Computed values

With harmonic transition-state theory on RPBE//rev-vdW-DF2, we obtain for the H-transfer step from adsorbed CHCHCHCHCCHC to the Ru(10-11) surface, CHCHCHCHCCHC* → CHCCHCHCCHC* + H* (remark: close to its periodic image, so may depend on the cell's size) a log10 of the forward rate constant in s⁻¹ at 200 °C of 9.8, a log10 of the forward rate constant in s⁻¹ at 300 °C of 10.3, a log10 of the forward rate constant in s⁻¹ at 400 °C of 10.7 and a log10 of the reverse rate constant in s⁻¹ at 300 °C, per site at unit coverages of 5.6. With harmonic transition-state theory on optB88-vdW//rev-vdW-DF2, we obtain for the Mo(110) surface reaction MoO(N(CH3)2) → MoO + N(CH3)2 (all species adsorbed) (remark: the same calculation in rev-vdW-DF2 missed its lab check on barriers; no saddle, as the path falls straight to the products) a log10 of the forward rate constant in s⁻¹ at 200 °C of 7.2, a log10 of the forward rate constant in s⁻¹ at 300 °C of 8.1, a log10 of the forward rate constant in s⁻¹ at 400 °C of 8.7 and a log10 of the reverse rate constant in s⁻¹ at 300 °C, per site at unit coverages of 11.0.